First-principles data

G0W0@r2SCAN, before the exciton predicts that Cs2 Ge1 Se2 Te1 (space group C2/m) has a computed G₀W₀ quasiparticle gap (excitonic effects neglected) of 2.37 eV.
r2SCAN+rVV10 predicts that an In2 Se7 Y4(001) slab (space group C2/m) has an E_surf of 0.74 J m-2.
r2SCAN+rVV10 gives a La1 Se4 Y3(10-13) slab (space group P63/mmc) an E_surf of 0.98 J m-2.
Experimentally, C1 In1 Ti2 (P63/mmc) has a band gap of 0 eV (a metal, no gap). r2SCAN meta-GGA gives C1 In1 Ti2 (space group R-3m) a computed E_g of 0.00 eV.